{"formula": "C14H16N6O4", "sg": "P21", "xc": "r2SCAN+rVV10 shifted to the HSE06 gap", "index of refraction at 589 nm along a principal axis tilted 30° from a": 1.64, "real part of the refractive index for E ∥ b at 589 nm": 1.71, "principal index of refraction at λ = 589 nm with vibration direction 41° from c": 1.83}
{"formula": "CaF8Na2Np", "sg": "I-4m2", "xc": "r2SCAN shifted to the HSE06 gap", "RI at 589 nm (polarization ⊥ c)": 1.49, "n_c(589 nm)": 1.50}
{"formula": "B4Cd3O12Zn3", "sg": "R3", "xc": "r2SCAN shifted to the HSE06 gap", "RI at 589 nm (polarization ⊥ c)": 1.82, "n_c(589 nm)": 1.72}
{"formula": "AgO6SiTe", "sg": "C2/c", "xc": "r2SCAN shifted to the HSE06 gap", "real part of the refractive index for E ∥ b at 589 nm": 2.68, "index of refraction at 589 nm along a principal axis tilted 36° from a": 3.00, "principal index of refraction at λ = 589 nm with vibration direction 39° from c": 3.79}
{"formula": "FLaSe", "sg": "P63/mmc", "xc": "r2SCAN+rVV10 shifted to the HSE06 gap", "RI at 589 nm (polarization ⊥ c)": 2.28, "n_c(589 nm)": 2.42}
{"formula": "Mg2TiO2(BO3)", "sg": "Pbam", "xc": "r2SCAN+U shifted to the HSE06 gap", "refractive index along the a axis at 589 nm": 1.83, "real part of the refractive index for E ∥ b at 589 nm": 1.79, "n_c(589 nm)": 1.85}
{"formula": "CrCsF4", "sg": "P-62m", "xc": "r2SCAN+U shifted to the HSE06 gap", "RI at 589 nm (polarization ⊥ c)": 1.53, "n_c(589 nm)": 1.52}
{"formula": "LiAmTi2O6", "sg": "Pmc21", "xc": "r2SCAN shifted to the HSE06 gap", "refractive index along the a axis at 589 nm": 2.22, "real part of the refractive index for E ∥ b at 589 nm": 2.29, "n_c(589 nm)": 2.20}
{"formula": "F3Ga2O9P3", "sg": "P63/m", "xc": "r2SCAN shifted to the HSE06 gap", "RI at 589 nm (polarization ⊥ c)": 1.55, "n_c(589 nm)": 1.58}
{"formula": "AgCr2O8Tb", "sg": "I-4m2", "xc": "r2SCAN shifted to the HSE06 gap", "RI at 589 nm (polarization ⊥ c)": 2.41, "n_c(589 nm)": 2.53}
{"formula": "NaNd2IrO6", "sg": "P21/c", "xc": "r2SCAN shifted to the HSE06 gap", "principal index of refraction at λ = 589 nm with vibration direction 12° from c": 2.15, "index of refraction at 589 nm along a principal axis tilted 21° from a": 2.24, "real part of the refractive index for E ∥ b at 589 nm": 2.80}
{"formula": "KPbBiSe3", "sg": "P21/m", "xc": "r2SCAN shifted to the HSE06 gap+SOC", "index of refraction at 589 nm along a principal axis tilted 21° from a": 4.00, "real part of the refractive index for E ∥ b at 589 nm": 4.47, "principal index of refraction at λ = 589 nm with vibration direction 18° from c": 4.39}